First-principles data

Formula; System; Theory; Remark; C_Q(⁶⁷Zn) [MHz]
a-Ga-Zn-O (cation ratio Ga:Zn = 1:5); Zn atom (bonded to 4 O at 1.92 to 2.08 Å) (the lower in coupling of 2 such), defect-free, quenched sample 4; HSE06 on r2SCAN geometries; "such values missed their lab check; a learned potential made the glass"; -23.1
a-Ga-Zn-O (cation ratio Ga:Zn = 1:2); Zn atom (bonded to 5 O at 1.94 to 2.10 Å), defect-free, quenched sample 3; HSE06 on r2SCAN geometries; "such values missed their lab check; a learned potential made the glass"; 14.7